Simulation summary

crystal	system	theory	remark	log10 of the rate constant of crossing the barrier in s⁻¹ (from the adsorbed state, 400 °C)
α-cristobalite SiO2(101) with 4.9 single Si-OH groups per nm²	reaction O-VCl3* + H2O → O-VCl2(OH)* + HCl (co-reactant's ligand exchange; following O-H* + VCl4 → O-VCl3* + HCl; the grafted V is bonded to one O and one OH of the surface), 1.63 nm² supercell	transition-state theory on RPBE//r2SCAN+rVV10	r2SCAN+rVV10 missed its lab check on barriers	8.6